DFT results

formula, space group, case, functional, remark, result
polar orthorhombic HfO₂ (space group 29) with cation-site Y at 6.25% and compensating O vacancies on 1.56% of the O sublattice, -, "(111) film, +3% biaxial strain, one Hf₃₀Y₂O₆₃ SQS", r2SCAN+rVV10, -, mean Bader charge of Y 2.25 e; mean Bader charge of Hf 2.73 e; mean Bader charge of O -1.37 e
the third transition state in the aqueous cleavage of the Si-Si bond of Si(OH)2F-SiH3 (a cluster model of silicon) by F⁻, -, "3 further explicit waters, etchant at 1 mol/L, associative path; at this point: H transfer", B3LYP-D4/C-PCM, -, Si-Si distance (bond to the leaving group) 4.052 Å; magnitude of the imaginary frequency 714 cm-1
"loss of one H atom from adsorbed SiH₃CH₃ to the surface, forming SiH₂CH₃* and H*, on Si-terminated WSi₂(112) in the tetragonal phase", -, -, rev-vdW-DF2, not checked against measurements, reaction energy (each species adsorbed separately) -1.17 eV
gaseous TaCl4(OSiMe3)⁺, -, "doublet, in loosely held pieces, cation of: tetrachloro(trimethylsiloxo)tantalum", ωB97X-D3(BJ), -, Hirshfeld charge on the Ta atom 0.74 e; least positive Hirshfeld charge on one Cl atom -0.02 e; most positive Hirshfeld charge on one Cl atom -0.01 e; Hirshfeld spin population on the Ta atom 0.01; Hirshfeld spin population on each Cl atom 0.00
H_fcc/Ru(0001) at θ_H = 1, -, "surface Ru atom (bonded to 2 H and 9 Ru, and to O of the adsorbate; level with the adsorbate-free surface's top heavy atom; one of 3 alike) beside reacted acetone (turned into C3H7O (with H from the slab, on Ru)), 0.99 nm⁻² coverage", r2SCAN+rVV10, other products may be lower, shortest bond length Ru-H 1.87 Å; longest bond length Ru-H 1.89 Å; shortest bond length Ru-Ru 2.61 Å; longest bond length Ru-Ru 2.76 Å; bond length Ru-O (to the adsorbate) 2.13 Å
"Ge:N (Fd-3m, [N] = 8.1×10²⁰ cm⁻³, 1.85% of Ge sites)", -, "neutral dopants in a periodic supercell, undoped r2SCAN lattice parameters, without SOC, CBM taken at L", LAK on r2SCAN geometries, not checked against measurements, "band velocity relative to the undoped band's (corrected for the array's band folding, conduction band, at the level that one electron per dopant would reach) 0.83; spectral weight kept by the unfolded band (conduction band, at the level that one electron per dopant would reach) 67 %; share of the band on N (conduction band, at the level that one electron per dopant would reach) 6.1 %; share of the band on the replaced atom before doping (conduction band, at the level that one electron per dopant would reach) 1.9 %"
an extra Al atom in amorphous Al3O3N, -, "charge +1, mean over cells", r2SCAN+rVV10 on r2SCAN geometries, not checked against measurements; a learned potential made the glass; charge or spin leaves the guest in some cells; a lower path may be missing, barrier to migrate 10 Å from its lowest site 3.03 eV
B substituted for Si at the (011) twin boundary in TiSi₂ (C54 structure), -, "0.88 nm⁻² solute, setting a < b < c", DFT (r2SCAN), not checked against measurements, segregation energy from the same sort of site in bulk TiSi2 (negative if bound) (most stable site) -0.58 eV
reaction AlH(N(CH3)2)2* → Al(N(CH3)2)2* + H* on Al-terminated θ-CuAl2(001), -, -, rev-vdW-DF2, this method missed its lab check, activation barrier from the adsorbed reactant 0.83 eV; energy of the transition state relative to the gas-phase reactant -1.84 eV
zinc oxide, P6₃mc, "hexagonal wurtzite, shear plane (10-11), shear direction [-12-10], cell otherwise free to deform", RPBE, the same calculation in r2SCAN missed its lab check, ideal shear strength (first peak of the true stress) 8.56 GPa
amorphous In-Ga oxide (In:Ga = 1:5), -, "Ga atom (with a share of the trapped electrons; neighbours O at 1.85, 1.98, 2.03 and 2.05 Å; nearest metal Ga at 2.55 Å; 2.21 Å from the defect) at an O vacancy holding one H (charge -1; as H on metal; the missing O was bonded to 3 Ga; nearest metals Ga at 2.1 Å, Ga at 2.2 Å, Ga at 2.3 Å, Ga at 3.1 Å and Ga at 3.7 Å)", HSE06 ΔSCF on r2SCAN geometries, "not checked against measurements; a learned potential made the glass; metals trap two of the electrons, and in HSE06 such forms are almost never as stable as charge +1; includes a lasting rearrangement of the glass; without the cell's charged background, about 0.2 eV higher per unit of positive charge", core-level Ga 2p binding-energy shift (relative to its element's mean in the defect-free film) -0.45 eV
a-SiCN:H with 21 at.% H (modeled as Si₄₆N₃₂C₂₆H₂₈), -, "one NO molecule, lowest-energy site in one cell, centered 2.41 Å from the nearest atom of the pristine glass, shortest contact N–H 2.19 Å", r2SCAN+rVV10, "not checked against measurements; the glass is a bond-switching model; the search can miss sites where the gas takes an electron or reacts; for the intact gas, which may also react with the glass", "solution energy (from the free gas, negative if bound) -0.39 eV; zero-point correction to the solution energy 0.03 eV"